DFT results

According to HLE17, K3AlP2 in Ibam (+2.4% biaxial strain in (001), no Poisson relaxation) has a calculated smallest direct gap of 1.619 eV.
According to DFT (LDA), In2Al2SbAs3 in P-4m2 (-1.5% uniaxial strain along [001]) has a calculated smallest direct gap of 0.421 eV.
According to DD-r2SCANH, In3AlO6 in P-6m2 has a calculated smallest direct gap of 4.067 eV.
According to GW (G0W0 from r2SCAN), KrH2 in P4_2/mnm has a calculated smallest direct gap of 13.36 eV.
At the hybrid DFT (HSE06) level, FrLiCdTeSe in C222_1 shows a calculated smallest direct gap of 2.318 eV.
According to GW (G0W0 from HSE06), KB3S5 in P1 (+1.2% axial strain in the [010] direction) has a calculated smallest direct gap of 4.739 eV.
At the HSE12s level, GaMoO4F in P4/nmm (at 12 gigapascals) shows a calculated smallest direct gap of 5.177 eV.
According to hybrid DFT (HSE06), KLi2BN2 in I4/mmm has a calculated smallest direct gap of 4.936 eV.
At the hybrid DFT (HSE06) level, CdZn3STe3 in R3m shows a calculated smallest direct gap of 1.742 eV and a hole mass (harmonic mean over directions) of 0.271 m_e.
At the optB88-vdW+U level, Ca2P2O7 in C2/m shows a calculated smallest direct gap of 5.521 eV.
At the hybrid DFT (HSE06) level, GeSb2Se4 in R-3m (-2.25% axial strain in the [0001] direction) shows a calculated smallest direct gap of 0.271 eV.
At the DD-r2SCANH level, IO2F in Cc shows a calculated smallest direct gap of 4.579 eV.